DFT results

We ran optPBE-vdW on Pt3Si2 in R-3m (using the Co3Si2 cell parameters) and found that its N(E) within ~0.2 eV of E_F is 0.374 states/eV per atom.
We ran N12 on NiPtSi in P3m1 (under uniaxial strain of +3.6% in the [1-100] direction, other dimensions fixed) and found that its N(E) within ~0.2 eV of E_F is 0.447 states/eV per atom, its energy relative to the unstrained structure is 14.38 meV atom⁻¹ and its stress along the uniaxial loading direction (positive for tension) is 9.568 GPa.
When AuC2Y in Amm2 is calculated with hybrid DFT (HSE06), the N(E) within ~0.2 eV of E_F is 0.168 states/eV per atom and the Fermi velocity averaged over the Fermi surface is 6.450 10⁵ m/s.
We ran DFT (PBEsol) on TaNi2Al in P4/mmm and found that its N(E) within ~0.2 eV of E_F is 0.694 states/eV per atom, its Voigt–Reuss–Hill shear modulus is 82.55 GPa, its Hill Young's modulus E_H is 217.7 GPa, its elastic tensor component C11 is 259.7 GPa, its elastic tensor component C12 is 171.9 GPa and its elastic tensor component C13 is 163.9 GPa.
We ran WC on Ag2In in Cmcm ((001) biaxial strain, ε_∥ = +1.5%, ε_⊥ = 0) and found that its N(E) within ~0.2 eV of E_F is 0.275 states/eV per atom.
When AuCoIn3 in P3m1 (at 3 GPa) is calculated with MS2, the N(E) within ~0.2 eV of E_F is 0.319 states/eV per atom.
When Ba2IrNZn in P4/mmm is calculated with HISS+SOC, the N(E) within ~0.2 eV of E_F is 0.409 states/eV per atom.
We ran DFT (PBEsol) on CuIn3Rh2 in Cmmm and found that its N(E) within ~0.2 eV of E_F is 0.439 states/eV per atom.
When PdAuNiSn2 in P3m1 (-0.5% biaxial strain in the (10-10) plane) is calculated with BLYP, the N(E) within ~0.2 eV of E_F is 0.411 states/eV per atom.
We ran r2SCAN+SOC on N2RuTiV2 in Imm2 and found that its N(E) within ~0.2 eV of E_F is 0.589 states/eV per atom.
We ran DFT (PBEsol) on MgSnTe2 in R-3m and found that its N(E) within ~0.2 eV of E_F is 0.027 states/eV per atom.
When GePd4Si in P4mm (using the Ni4GeSi cell parameters) is calculated with r2SCAN+rVV10, the N(E) within ~0.2 eV of E_F is 0.107 states/eV per atom.
When NiRu2 in I4/mmm (using the Ru2Pt cell parameters) is calculated with WC, the N(E) within ~0.2 eV of E_F is 1.303 states/eV per atom and the Fermi velocity averaged over the Fermi surface is 3.608 10⁵ m/s.
We ran r2SCAN+SOC on AuLa2PtZn4 in Amm2 and found that its N(E) within ~0.2 eV of E_F is 0.522 states/eV per atom.
When Co3Ge in I4/mmm is calculated with DFT (PBEsol), the N(E) within ~0.2 eV of E_F is 1.222 states/eV per atom, the Fermi velocity averaged over the Fermi surface is 2.132 10⁵ m/s, the spin polarisation of the electronic states near the Fermi level is -52.33 % and the highest spin magnetic moment among all atomic sites is 1.327 Bohr magnetons.
We ran DFT (r2SCAN) on Pd4AuSn in C2/m (+0.75% uniaxial strain along [001]) and found that its N(E) within ~0.2 eV of E_F is 0.374 states/eV per atom, its energy relative to the unstrained structure is 0.228 meV atom⁻¹ and its stress along the uniaxial loading direction (positive for tension) is 0.627 GPa.
When Hf2MnIr in Fm-3m is calculated with hybrid DFT (HSE06), the N(E) within ~0.2 eV of E_F is 0.108 states/eV per atom.
We ran HSE06+D3(BJ) on S4Se2Ti3 in C2/m (at 2 GPa) and found that its N(E) within ~0.2 eV of E_F is 0.067 states/eV per atom.
When ZrAg2Au in I4/mmm is calculated with PBEsol+SOC, the N(E) within ~0.2 eV of E_F is 0.597 states/eV per atom.
When Cu5In in R32 is calculated with hybrid DFT (HSE06), the N(E) within ~0.2 eV of E_F is 0.233 states/eV per atom.
We ran r2SCAN+rVV10 on IrMgTiZn in F-43m and found that its N(E) within ~0.2 eV of E_F is 0.708 states/eV per atom and its Fermi velocity averaged over the Fermi surface is 3.426 10⁵ m/s.
We ran HISS+SOC on Al3CuPtRu in Amm2 and found that its N(E) within ~0.2 eV of E_F is 0.377 states/eV per atom.
We ran DFT (r2SCAN) on CGe2SiSn4 in Amm2 and found that its N(E) within ~0.2 eV of E_F is 0.154 states/eV per atom.
When ZrAgGa in I4mm is calculated with DFT (r2SCAN), the N(E) within ~0.2 eV of E_F is 0.373 states/eV per atom, the Fermi velocity averaged over the Fermi surface is 5.551 10⁵ m/s, the ħω_p (directional average) is 4.334 eV, the in-plane Drude plasma frequency is 4.636 eV, the ħω_p,c is 3.655 eV and the product of resistivity and electron mean free path, averaged over directions is 16.38 10⁻¹⁶ Ω m².